Calculated properties

Q: What does EAM (force field) give for orthorhombic MoCu5 (Cmmm) (remark: doubtful: it relaxed to a cell whose proportions differ from the given one's by over 8%; without LO-TO splitting)?
A: The top zone-centre optical mode is 244 cm^-1.